First-principles data

Within r²SCAN, LiTi3O4 (C2/m) is found to have an RMS Fermi velocity v_F,rms of 2.21 10⁵ m/s, an a-axis plasma energy ħω_p of 2.36 eV, a b-axis plasma energy ħω_p of 2.19 eV and a plasma frequency for light polarized along c of 1.03 eV.

triclinic MgZnIn4Ge2N8 (P1) was studied in r²SCANh, of the electrons alone, at long wavelengths, where its linear birefringence equals 0.040 and its refractive index n equals 2.412.

monoclinic calcium niobium oxide Ca7Nb8O24 (Pm) was studied in r²SCAN, where its net spin moment equals 0.0 Bohr magnetons per atom.

A (110) slab of tetragonal zirconium osmium platinum antimonide Zr2OsPtSb2 (I-42d) was studied in r²SCAN, where its γ_surf equals 1.7 J/m2.

TlIn2S4 (Fd-3m) was studied in r²SCAN, where its modulus of elasticity in shear equals 11 GPa and its Young's modulus equals 32 GPa.

Within TASK, hexagonal Mg3Se2S (P6_3/mmc) is found to have a TASK-calculated energy separation between the lowest direct gap and the fundamental gap of 0.72 eV.

orthorhombic lutetium scandium aluminum oxide LuScAl2O6 (Pmc2_1) was studied in r²SCAN, where its modulus of elasticity in shear equals 128 GPa and its Young's modulus equals 323 GPa.

ThMgRh2 (Fm-3m) was studied in r²SCAN+rVV10, where its net spin moment equals 0.0 Bohr magnetons per atom.

monoclinic TlBaPrSc2Se2S4 (Cc) was studied in HSE06 (remark: 4f levels left out), where its theoretical minimum direct band gap equals 2.24 eV.

Within r²SCAN, trigonal lanthanum gallium antimonide La6Ga24Sb29 (P-3m1) is found to have a modulus of elasticity in shear of 30 GPa and a Young's modulus of 76 GPa.

monoclinic mercury molybdenum selenide HgMo3Se6 (C2/m) was studied in r²SCAN+rVV10, where its ΔE_f equals -0.7 eV per atom.

orthorhombic scandium magnesium boride Sc2MgB6 (Cmmm) was studied in r²SCAN, where its density ρ equals 3.35 g/cc, its decomposition energy (negative if stable) equals 1 meV per atom, its cohesive energy equals 5.88 eV per atom and its DOS(E_F) equals 0.17 per eV per atom.

monoclinic K2Hf3O6(O2) (C2/m) was studied in G0W0@r²SCAN, before the exciton, where its theoretical G0W0 band gap without excitonic effects equals 4.66 eV.

Within r²SCAN, orthorhombic magnesium silver antimonide Mg5Ag2Sb4 (Cmm2) is found to have an atomic volume of 26 Å³/atom.

Ca4DyO5 (R-3m) was studied in r²SCAN, where its photon-energy span of the optically clear window above the lowest-lying plasmon mode equals 3.14 eV, its width of the hyperbolic energy window equals 0.95 eV, its CIE 1976 a,b chroma equals 48, its CIE L* equals 46, its color coordinate a* equals 7 and its yellowness (b*) equals 47.

Within r²SCAN+U, triclinic MoO(SO4) (P-1) is found to have a maximum local moment m_max of 1.56 μ_B, a saturation magnetization of 0.00 T and an energy by which FM order is favored over the best competing order of -3 meV per magnetic atom.

monoclinic strontium calcium palladium oxide SrCa6Pd3O12 (P2/c) was studied in r²SCAN, where its theoretical minimum direct band gap equals 1.71 eV.

rhombohedral hafnium titanium tantalum nitride Hf3Ti2TaN6 (R3m) was studied in r²SCAN, where its modulus of elasticity in shear equals 188 GPa and its Young's modulus equals 463 GPa.

defect chalcopyrite HgGa2Se4 (I-4) was studied in DD-r²SCANH with spin-orbit coupling, where its difference between the lowest direct and fundamental band gaps (E_dir − E_g) in DD-r2SCANH equals 0.00 eV.

Within spin-polarised G0W0@r²SCAN (with r²SCAN+U's spin-orbit coupling added), tetragonal MoBO4 (I4_1/amd) (start: r²SCAN) is found to have a r2SCAN+G0W0 band gap with SOC of 1.45 eV, an energy separation between spin-up and spin-down conduction band minima from single-shot GW on r2SCAN with SOC of 0.00 eV and an E(lowest empty d) − E_CBM (G₀W₀/r²SCAN + SOC) of 0.00 eV.

Within r²SCAN, tetragonal lutetium chromium thorium oxide Lu2CrTh3O12 (P-42m) (temperature: 300) is found to have a largest eigenvalue of κ_lat (r2SCAN, phonon BTE, T = 300 K) of 6.83 W m⁻¹ K⁻¹, a κ_L (avg., isotopically pure, 300 K, r2SCAN-BTE) of 5.45 W m⁻¹ K⁻¹, a four-phonon (4ph) share of scattering among the phonons responsible for heat transport at 300 K from the Peierls–Boltzmann equation in r2SCAN of 9.2 %, a thermal-conductivity-weighted median phonon mean free path at 300 K from r2SCAN BTE calculations of 19.4 nm, a lattice contribution to the thermal conductivity along a at 300 K (Boltzmann transport, r2SCAN functional) of 6.83 W m⁻¹ K⁻¹ and a b-axis lattice thermal conductivity at 300 K from the Boltzmann transport equation with r2SCAN of 6.83 W m⁻¹ K⁻¹.

Within r²SCAN+U, triclinic Zn5Be4Fe3Si6O24 (P1) is found to have a theoretical E_g of 2.5 eV.

delta-niobium nitride was studied in r²SCAN, where its density ρ equals 8.27 g/cc, its decomposition energy (negative if stable) equals 229 meV per atom, its cohesive energy equals 6.70 eV per atom and its DOS(E_F) equals 0.44 per eV per atom. When NbN (Fm-3m) is measured, the density is 8.43 g/cm³ (B1 (NaCl)) and the cohesive energy is 7.405 eV per atom (NaCl type).

Within r²SCAN, Cu4CdZnO8 (I-4m2) is found to have a ΔE_f of -0.8 eV per atom.